Calculated properties

PtCu₂Au intermetallic (space group No. 225) | r2SCAN | absorption of a small sphere in water (400 to 700 nm): 23 μm²/μm³ | absorption of a small sphere in water (700 to 1350 nm): 4.6 μm²/μm³
ScAuAl intermetallic (space group No. 189) | r2SCAN | absorption of a small sphere in water (400 to 700 nm): 17 μm²/μm³ | absorption of a small sphere in water (700 to 1350 nm): 4.6 μm²/μm³